Computed values

* CdBe3S3Se (Pmm2): PBEsol+D3(BJ)-ATM polycrystalline shear wave velocity 3.321 km/s, θD from elastic constants 431.4 K
* intermetallic Pd5Ni (P4/mmm): GGA-PBEsol polycrystalline shear wave velocity 2.411 km/s, θD from elastic constants 335.4 K